DFT results

Formula  Symmetry  Case  Functional  Result
Zr2MoSi2  #127  +5.4% shear strain between [110] and [001]  vdW-DF-cx  DOS near E_F (about ±0.2 eV) 0.378 states/eV per atom
TiMn4Mo5  #123  -  PBEsol+SOC  DOS near E_F (about ±0.2 eV) 1.306 states/eV per atom; largest atomic spin magnetic moment 1.642 μ_B; largest magnitude of the atomic orbital moment μ_L 0.016 μ_B